Simulation summary

[r2SCAN] As2 Cu1 Ga3 Te2 (space group P4̄m2, tetragonal): enthalpy of formation = -0.38 eV/atom